We ran ωB97X-D3(BJ) on the gas-phase protolysis Ni(Me-amd)2 + HCOOH → Ni(Me-amd)(HCOO) + HMe-amd (HMe-amd: N,N'-dimethylacetamidine, Me-amd: N,N'-dimethylacetamidinate) (remark: spin-contaminated) and found that its new Ni–O bond length in the first product is 1.97 Å, its Mayer bond index for the Ni-O bond formed in the first product is 1.05 and its Hirshfeld stockholder charge on the first product's nickel atom is 0.28 e. When an intermediate of the gas-phase ligand exchange Ni(acac)2 + SiCl4 → Ni(acac)Cl + SiCl3OC(CH3)(CHC(CH3)(O)) (triplet, with both the old and the new bonds; acac: acetylacetonate) is calculated with ωB97X-D3(BJ), the r(Ni–O) of the scissile bond is 2.20 Å, the Ni-O Mayer bond order (bond broken by the reaction) is 0.14, the r(Si–Cl) of the scissile bond is 2.34 Å, the Si-Cl Mayer bond order (bond broken by the reaction) is 0.69, the separation of the nickel and chlorine atoms between which the reaction forms a bond is 2.32 Å and the Ni–Cl Mayer BO (bond made in the reaction) is 0.53.